{"compound": "orthorhombic intermetallic YOsAl2", "space_group": "Cmcm", "system": "(010)-oriented surface", "method": "RPBE", "remark": "on (010), next to Al, Os and Y", "RPBE activation energy for N2 dissociation from the gas phase [eV]": 0.57, "RPBE activation energy for N2* dissociation [eV]": 1.13, "RPBE energy of the N2 dissociation transition state relative to the gas-phase molecule and clean surface [eV]": 0.57, "final-state energy EFS for N2 dissociation (adjacent fragments, RPBE) [eV]": -1.11}
{"compound": "tetragonal NaGaTe2 (sodium gallium telluride)", "space_group": "I4/mcm", "method": "r²SCAN+rVV10", "volumetric mass density [g/cc]": 5.10, "cohesion energy [eV atom⁻¹]": 3.00}
{"compound": "tetragonal EuMg8Hg23Te32 (europium magnesium mercury telluride)", "space_group": "P-42m", "method": "r²SCAN+rVV10", "remark": "the magnetic order is undecided", "total magnetic moment per atom [Bohr magnetons per atom]": 0.11}
{"compound": "triclinic Pd6LiCs11I12Cl24", "space_group": "P1", "system": "(001)-oriented surface", "method": "r²SCAN", "surface energy γ [J/m^2]": 0.12}
{"compound": "hexagonal In4Hf9N6 (indium hafnium nitride)", "space_group": "P-6m2", "method": "r²SCAN", "shear elastic modulus [GPa]": 103, "modulus of elasticity [GPa]": 256}
{"compound": "Pt4Sn", "space_group": "P4/m", "method": "GGA-PBEsol", "shear elastic modulus [GPa]": 60, "modulus of elasticity [GPa]": 165}
{"compound": "orthorhombic HfCa3P2Se2", "space_group": "Cmmm", "system": "(021)-oriented surface", "method": "the study of adsorption in HSE06+D4 (starting from r²SCAN+rVV10's structures)", "ΔE_ads(CO) at the HSE06-D4 level [eV]": -0.72}
{"compound": "triclinic NbBi2AgTe2O10", "space_group": "P-1", "method": "HSE06", "enthalpy of formation [eV atom⁻¹]": -1.31}
{"compound": "tetragonal ordered ScSb0.5As0.5", "space_group": "P4/nmm", "method": "r²SCAN", "bulk modulus [GPa]": 78}
{"compound": "CaSnO3", "space_group": "R-3", "system": "ion: Cu, by: interstitial, directions: 1", "method": "a search for hops corrected in HSE06 (with a learned potential, which alone relaxed some or all structures)", "lowest barrier to long-range interstitial Cu migration with the HSE06 hybrid functional [eV]": 1.81}
{"compound": "orthorhombic AlKOS", "space_group": "Cmce", "method": "r²SCAN", "atomic volume [A^3/atom]": 21.5}
{"compound": "cubic Lu6Nb2C7 (lutetium niobium carbide)", "space_group": "Fm-3m", "system": "(311)-oriented surface", "method": "r²SCAN", "surface energy γ [J/m^2]": 1.72}
{"compound": "tetragonal AlZn2Mg4LiO8", "space_group": "I4/mmm", "system": "(112)-oriented surface", "method": "r²SCAN+rVV10", "surface energy γ [J/m^2]": 2.41}
{"compound": "monoclinic Ti5W2O16 (titanium tungsten oxide)", "space_group": "C2/m", "method": "r²SCAN+rVV10", "enthalpy of formation [eV atom⁻¹]": -2.97}
{"compound": "cubic MoCoGe (molybdenum cobalt germanide)", "space_group": "F-43m", "method": "r²SCAN", "shear elastic modulus [GPa]": 79, "modulus of elasticity [GPa]": 210}
{"compound": "orthorhombic MgHfSe3 (magnesium hafnium selenide)", "space_group": "Fddd", "method": "r²SCAN+rVV10", "enthalpy of formation [eV atom⁻¹]": -1.48}
{"compound": "monoclinic ordered Mg0.25Zn1.75ScTi2TaO10", "space_group": "P2", "method": "r²SCAN", "atomic volume [A^3/atom]": 12.1}
{"compound": "monoclinic ordered Mg0.5Zn0.5P2", "space_group": "P2_1/c", "method": "r²SCAN", "atomic volume [A^3/atom]": 21.3}
{"compound": "triclinic Ba6Cm2Mo3O18", "space_group": "P-1", "system": "(10-4)-oriented surface", "method": "r²SCAN+U", "remark": "with the H2O split", "Ead for H2O adsorption [eV]": -2.09}
{"compound": "rhombohedral GaSCl", "space_group": "R3m", "method": "r²SCAN+rVV10", "atomic volume [A^3/atom]": 23.2}
{"compound": "orthorhombic MgInGaF6 (magnesium indium gallium fluoride)", "space_group": "Pnma", "system": "start: r²SCAN", "method": "G₀W₀@r²SCAN", "min. Eg^dir (G0W0, r2SCAN start) [eV]": 7.46, "G₀W₀/r²SCAN gap difference Eg(direct) − Eg(fundamental) [eV]": 0.07}
{"compound": "Zr4Ge3Si4P", "space_group": "Amm2", "method": "r²SCAN", "total magnetic moment per atom [Bohr magnetons per atom]": 0.00}
{"compound": "rhombohedral NaNb3Mo2O14 (sodium niobium molybdenum oxide)", "space_group": "R32", "method": "HSE06", "atomic volume [A^3/atom]": 16.2}
{"compound": "rhombohedral Bi4SeS2", "space_group": "R-3m", "system": "(0001)-oriented surface", "method": "RPBE", "H adsorption energy (RPBE) [eV]": 0.84, "energy of adsorption of OH (GGA-RPBE) [eV]": 1.03, "ΔE_H* − ΔE_OH* from RPBE [eV]": -0.19}
{"compound": "In4GeTe4", "space_group": "P-3m1", "method": "r²SCAN+rVV10", "volumetric mass density [g/cc]": 5.62, "energy above the convex hull of competing phases [meV per atom]": 17, "cohesion energy [eV atom⁻¹]": 3.11, "density of states at the Fermi level [per eV per atom]": 0.01}
{"compound": "monoclinic SnIn16Se8S15", "space_group": "Cm", "system": "(110)-oriented surface", "method": "r²SCAN", "surface energy γ [J/m^2]": 0.31}
{"compound": "CuPS", "space_group": "Pbcn", "method": "r²SCAN", "enthalpy of formation [eV atom⁻¹]": -0.30}
{"compound": "orthorhombic CdPtO3 (cadmium platinum oxide)", "space_group": "Pnma", "method": "HSE06", "calculated smallest direct gap [eV]": 1.95, "calculated E_gap with SO coupling [eV]": 1.96}
{"compound": "orthorhombic Ba2Ni2GaP (barium nickel gallium phosphide)", "space_group": "Cmc2_1", "method": "r²SCAN", "total magnetic moment per atom [Bohr magnetons per atom]": 0.00}
{"compound": "La2BC", "space_group": "C2/m", "system": "(40-1) surface", "method": "r²SCAN", "surface energy γ [J/m^2]": 0.75}
{"compound": "cubic LiCs2Ge3As", "space_group": "P2_13", "method": "HSE06", "atomic volume [A^3/atom]": 31.8}
{"compound": "rhombohedral Ti36N43 (titanium nitride)", "space_group": "R3", "method": "r²SCAN", "bulk modulus [GPa]": 235}